First-principles data

With r2SCAN, we obtain for TaMn (#221) a net magnetic moment μ of 0.00 μ_B/atom.

Calculations on 1T-rhodium ditelluride (#164) with vdW-DF-cx yield a net magnetic moment μ of 0.00 μ_B/atom.

Calculations on Gd3ScO6 (#36) with r2SCAN+rVV10 (remark: the magnetic order is undecided) yield a net magnetic moment μ of 0.00 μ_B/atom.

With r2SCAN, we obtain for Y5Si3C (#193) a net magnetic moment μ of 0.00 μ_B/atom.

With r2SCAN, we obtain for BaSb2B2O7 (#155) a net magnetic moment μ of 0.00 μ_B/atom.

Calculations on Ba5Bi3O11 (#38) with r2SCAN yield a net magnetic moment μ of 0.00 μ_B/atom.

Calculations on YSnGe (Cmcm) with r2SCAN+rVV10 yield a net magnetic moment μ of 0.00 μ_B/atom.

With r2SCAN, we obtain for Mn6FeCo (#123) a net magnetic moment μ of 1.10 μ_B/atom.

With r2SCAN, we obtain for ErSc(BO3)2 (#148) (remark: 4f moments left out) a net magnetic moment μ of 0.00 μ_B/atom.

With revTPSS, we obtain for Co2NiGe2 (#51) (remark: the magnetic order is undecided) a net magnetic moment μ of 0.07 μ_B/atom.

With r2SCAN, we obtain for SrZn2Sb2 (#139) a net magnetic moment μ of 0.00 μ_B/atom.

With r2SCAN+rVV10, we obtain for EuCd2I6 (R-3m) (remark: the magnetic order is undecided) a net magnetic moment μ of 0.78 μ_B/atom.

Calculations on KCrSnS4 (#6) with r2SCAN yield a net magnetic moment μ of 0.00 μ_B/atom.

With r2SCAN, we obtain for MnCo5Ga2 (#139) (remark: the magnetic order is undecided) a net magnetic moment μ of 1.31 μ_B/atom.

Calculations on La6WO12 (#148) with r2SCAN yield a net magnetic moment μ of 0.00 μ_B/atom.

With r2SCAN, we obtain for ordered Hg0.25Zn0.75Te (#31) a net magnetic moment μ of 0.00 μ_B/atom.

Calculations on Mn2Ga2Ge (#12) with r2SCAN yield a net magnetic moment μ of 0.00 μ_B/atom.

With r2SCAN, we obtain for KZr5S8 (#12) (remark: the magnetic order is undecided) a net magnetic moment μ of 0.00 μ_B/atom.

Calculations on Zr3NiAs2 (Pnma) with r2SCAN yield a net magnetic moment μ of 0.00 μ_B/atom.

Calculations on TlYSe2 (#166) with r2SCAN+rVV10 yield a net magnetic moment μ of 0.00 μ_B/atom.

Calculations on In5SnAs3Te (#1) with r2SCAN+rVV10 yield a net magnetic moment μ of 0.00 μ_B/atom.

Calculations on Sr2Fe(CN)2 (Ibam) with r2SCAN yield a net magnetic moment μ of 0.00 μ_B/atom.

With r2SCAN, we obtain for ScCoGe (#62) a net magnetic moment μ of 0.00 μ_B/atom.

With r2SCAN, we obtain for NaHgIn (#62) a net magnetic moment μ of 0.00 μ_B/atom.